First-principles data

| Compound | Symmetry | System | Functional | Remark | Result |
|---|---|---|---|---|---|
| gaseous AlMe2(NHtBu) | - | name: (tert-butylamido)dimethylaluminium | binary-encounter-Bethe (BEB) theory on G0W0 levels//ωB97X-D3(BJ) | this method missed its lab check | peak total electron-impact ionization cross section 24.2 Å² |
| supported 5-atom Ag cluster on hydroxylated m-HfO$_{2}$($\bar{1}$11) bearing 2.3 terminal and 2.3 bridging OH groups per square nanometre | - | most favorable stacked or standing-up configuration | r2SCAN+rVV10 | - | shortest Ag-Ag distance within the cluster 2.62 Å; shortest distance to a surface O atom 2.25 Å; net Bader charge on the cluster 0.13 e; net Hirshfeld spin moment on the cluster 0.5 μB; adhesion energy against the free cluster frozen in this shape (positive if bound) 3.09 eV |
| amorphous In-Zn oxide (In:Zn = 2:1) | - | In atom (bonded to 5 O at 2.06 to 2.23 Å), defect-free, quenched sample 7 | HSE06 on r2SCAN geometries | such values missed their lab check, which had only other elements; a learned potential made the glass | quadrupole coupling C_Q of ¹¹⁵In -267 MHz |
| a-InGaZnO$_{4}$ (low density, 5.24 g/cc) | - | In atom (neighbours O at 2.01, 2.03, 2.05 and 2.12 Å; nearest metal In at 3.07 Å; 2.57 Å from the defect) at an O vacancy with one H 3.9 Å away (charge 0; as H on metal; the missing O was bonded to 1 In, 2 Ga and 1 Zn; the metals nearest to the vacant site are In at 2.0 Å, Zn at 2.3 Å, Zn at 2.4 Å, In at 2.6 Å and Zn at 3.5 Å) | LAK on r2SCAN geometries | a learned potential made the glass; it may ionize in a larger cell; this form is never the stable one in HSE06 | net s spin on the atom (in its PAW sphere) 0.012 electrons; net p spin on the atom (in its PAW sphere) 0.002 electrons; net d spin on the atom (in its PAW sphere) 0.001 electrons |
| splitting of surface-bound SiH$_{3}$Cl into adsorbed SiH$_{3}$ and one chlorine adatom on the silicon-terminated (10$\bar{1}$2) face of TaSi$_{2}$ precovered with 6.5 iodine atoms per square nanometer | - | surface cell area 1.53 nm² | optB88-vdW//rev-vdW-DF2 | not checked against measurements; the surface itself rearranges; an adsorbed state may be short-lived; the layer rearranges into a higher form than its reference, and a lower one may exist; the search may have missed a lower arrangement of the layer | reaction energy (each species adsorbed separately) 1.31 eV |
| amorphous In-Ga-Zn oxide (In:Ga:Zn = 3:1:1) | - | O atom (bonded to 4 In; 3.43 Å from the defect) at an O vacancy (charge +2; the missing O was bonded to 3 In; nearest metals In at 2.2 Å, In at 2.5 Å, In at 3.1 Å, Ga at 3.5 Å and In at 3.5 Å) | DFT (r2SCAN) | such values missed their lab check; a learned potential made the glass | quadrupole coupling C_Q of ¹⁷O -1.81 MHz; field-gradient asymmetry η 0.72 |
| monoclinic ZrO$_{2}$ | - | lanthanum–hydrogen defect pair ($\mathrm{La_{Zr}}$–$\mathrm{H_{i}}$), charge -1, spin 1/2, about C1 symmetry, nucleus: Zr with 7 O at 2.06 to 2.28 Å, 3.58 Å from the atom with the most spin | PBEsol on HSE06 geometries | hardly checked against measurements for such a metal; this charge is never the stable one; the orbital term is left out, and may be large; the isotropic part lacks core polarization | axial ⁹¹Zr hyperfine coupling b (A∥ = a + 2b) 0.80 MHz |
| Mg diffusion along the Σ5(310)[001] STGB in fcc Cu | - | - | RPBE | the same calculation in r2SCAN missed its lab check | segregation energy from its most stable site in bulk Cu (negative if bound) -0.79 eV |
| gas-phase dissociation Pd(MeCp)(allyl) → Pd(allyl) + MeCp | - | - | PBE0-D3(BJ)//ωB97X-D3(BJ) | not checked against measurements | bond dissociation energy at 0 K 3.04 eV |
| polar Pca2₁ HfO$_{2}$ with cation-site fractions of 12.5% Al and 6.25% W | - | unstressed, disorder represented by a single Hf$_{26}$Al$_{4}$W$_{2}$O$_{64}$ quasirandom cell | r2SCAN+rVV10 | - | mean Bader charge of Al 2.60 e; mean Bader charge of Hf 2.73 e; mean Bader charge of W 3.13 e; mean Bader charge of O -1.37 e |
| decomposition of surface-bound MoO$_{2}$Br$_{2}$ to surface-bound MoOBr$_{2}$ and O on Mo(110) with 10.7 coadsorbed Si atoms per nm² | - | surface cell area 1.12 nm² | harmonic transition-state theory on r2SCAN+rVV10//rev-vdW-DF2 | the same calculation in rev-vdW-DF2 missed its lab check on clean surfaces' barriers; an adsorbed state may be short-lived; may be too fast, as any rise to the separated fragments isn't counted | log10 of the forward rate constant in s⁻¹ (200 °C) 3.5; log10 of the forward rate constant in s⁻¹ (300 °C) 5.2; log10 of the forward rate constant in s⁻¹ (400 °C) 6.3 |
| hydrogen-terminated silicon (110) with one Si-H bond per top-layer atom | - | etch step (*Si)(*SiH)2Si(OCH3) + HF(g) → (*Si)(*SiH)SiF(OCH3) + *SiH2 (HF breaking the Si-Si chain bond), 1.25 nm² surface cell | HSE06-D3(BJ)//r2SCAN+rVV10 with a CCSD(T) cluster correction | not checked against measurements | adsorption energy before reaction (negative if bound) -0.28 eV; reaction energy (from the separated reactants to the product) -0.21 eV |
| gas-phase proton-transfer reaction BI(CH$_{3}$)$_{2}$ + HI → BI$_{2}$CH$_{3}$ + CH$_{4}$ | - | - | ωB97M-V//ωB97X-D3(BJ) | - | reaction enthalpy at 298 K -44.9 kJ/mol; Gibbs energy of reaction at 100 °C and 1 bar -42.0 kJ/mol; Gibbs energy of reaction at 200 °C and 1 bar -41.1 kJ/mol; Gibbs energy of reaction at 300 °C and 1 bar -40.0 kJ/mol; Gibbs energy of reaction at 400 °C and 1 bar -38.7 kJ/mol |
| Ca-doped wurtzite ZnO with Ca on 8.33% of cation sites | - | uniform switching path through layered-hexagonal, (0001) film, ε$_{biax}$ = +3%, one quasirandom Zn$_{44}$Ca$_{4}$O$_{48}$ cell | r2SCAN+rVV10 | this method missed its lab check; real films switch at far lower fields | intrinsic coercive field from the path's steepest slope (forward) 13.5 MV/cm; intrinsic coercive field from the path's steepest slope (backward) 13.4 MV/cm |
| amorphous In-Ga-Zn oxide (In:Ga:Zn = 2:1:2) | - | O atom (bonded to 1 In and 2 Zn; to 1 In and 3 Zn without the defect; 3.13 Å from the defect) at an O vacancy (charge 0; the missing O was bonded to 1 Ga and 3 Zn; nearest metals Zn at 1.2 Å, Ga at 1.9 Å, Zn at 2.3 Å, Zn at 2.6 Å and Zn at 3.6 Å) | DFT (r2SCAN) | such values missed their lab check; a learned potential made the glass | quadrupole coupling C_Q of ¹⁷O 4.28 MHz; field-gradient asymmetry η 0.34 |
| anatase TiO$_{2}$ (I41/amd) with a 0.781% H fraction on the O sublattice (4.6×10²⁰ cm⁻³) | - | periodically doped with neutral impurities, r2SCAN cell parameters from before doping, excluding SOC | DFT (r2SCAN) | the same calculation in HSE06 missed its lab check | computed change in the band gap on doping (between the host-like band edges) 0.046 eV |
| zinc-blende ZnS | - | missing zinc atom (VZn), net spin moment: 1 μB for charge +1, 0 μB for charge 0 | DD-r2SCAN | such values missed their lab check | vertical emission energy if radiative (electron capture at charge +1) 3.03 eV; vertical photoionization energy (hole release from charge +1) 0.91 eV |
| alpha-GaN | - | aluminum–lithium defect pair (AlGa–LiGa), net spin moment: 1 μB for charge -1, 0 μB for charge -2 | DD-r2SCAN + one-dimensional multiphonon theory with HSE06 coupling | such values missed their lab check badly, and real capture can be far faster | direct multiphonon capture cross-section at 300 K (electron capture at charge -1) 2.6e-24 cm² |
| (001)Ge/HfO$_{2}$ structure | - | Ge atom (bonded to 1 F at 1.82 Å and 3 Ge at 2.42 to 2.58 Å; bonded to the added F; 0.8 Å into the Ge from the interface) at a Ge dangling bond (backed by three Ge) with added F (charge 0; at the interface) in a stack | r2SCAN ΔSCF on HSE06 geometries | atoms' shifts narrowly missed their lab check; one small model of the interface | core-level Ge 2p binding-energy shift (relative to the same atom without the defect) 0.75 eV |
| Si dangling bond (backed by two Si and one O) near the interface of SiO2 on Si(001) under 1.5% biaxial compression | - | 0.7 Å into the Si from interface 2, total charge 0, reaction: Si• + H2 → Si-H + H | DFT (r2SCAN) | one path at one site in one model; the released atom ends up bonded, not free; only H's modes are counted; the same calculation in HSE06 missed its lab check | zero-point correction to the forward barrier (with hydrogen) -0.130 eV; zero-point correction to the forward barrier (with deuterium) -0.092 eV; zero-point correction to the reverse barrier (with hydrogen) -0.136 eV; zero-point correction to the reverse barrier (with deuterium) -0.096 eV; zero-point correction to the reaction energy (with hydrogen) 0.006 eV; zero-point correction to the reaction energy (with deuterium) 0.004 eV |
| zinc-blende GeSi | No. 216 | silicon-site sodium (NaSi), ordered model, charge q = 0, spin moment 1 μ$_{B}$ | hybrid DFT (HSE06) | rough, as its spin state depends on the k-points; rough, as an atom is too loosely held to be harmonic | on-site force constant of Na (softest direction) 2.1 eV/Å²; on-site force constant of Na (intermediate direction) 2.6 eV/Å²; on-site force constant of Na (stiffest direction) 5.1 eV/Å² |
| InP | No. 216 | Ti substituting for In at the P core of a 30° Shockley partial, Burgers vector 1/6⟨112⟩, line along ⟨110⟩, glide plane (111), core structure: glide set, with its core atoms paired along the line, one defect per 16.7 Å of line | DFT (r2SCAN) | this method missed its lab check in Si | binding energy to the dislocation (positive if they attract, charge 0) 0.21 eV; binding energy to the dislocation (positive if they attract, charge +1) 0.15 eV |
| zinc-blende AlAs | No. 216 | aluminum-site chromium (CrAl), net spin moment: 3 μB for charge 0, 4 μB for charge -1 | hybrid DFT (HSE06) | from an extrapolated curve; such barriers missed their lab check, and real ones can be far lower | classical capture barrier from the configuration-coordinate curves (electron capture at charge 0) 1.17 eV; classical capture barrier from the configuration-coordinate curves (hole capture at charge -1) 0.86 eV |
| zinc-blende InSb | - | indium-site platinum (PtIn) | DD-RSH-CAM | this charge state isn't settled | distance from the Pt atom to its nearest neighbour, Sb (charge +1) 2.57 Å; displacement of the Pt atom from the lattice site (charge +1) 0.13 Å |